Calculated properties

Formula  Space group  Case  Method  Mean electron effective mass [electron masses]
Sr2ZrPbO6  Amm2  -  DFT (PBEsol)  0.27
Mg4ZnCdO6  Pm  +1% biaxial strain in the (001) plane, other dimensions held  r2SCAN meta-GGA  0.31
WMo3S12  Pm  -  r2SCAN+rVV10  2.32
tetragonal NaMn$_{2}$InS$_{4}$  I$\bar{4}$2m  -  DFT (PBE)  1.75
cubic PbHfO3  Pm-3m  -  DFT-LDA  0.26
orthorhombic K$_{4}$ZnP$_{2}$  C222$_{1}$  (001) plane strained biaxially by +3%  DFT (PBEsol)  0.24
trigonal In$_{2}$Ga$_{2}$SSe$_{3}$  P3m1  -  optB88-vdW  0.07
monoclinic B$_{2}$NP  Cm  (001) plane strained biaxially by +0.75%  DFT (PBE)  0.47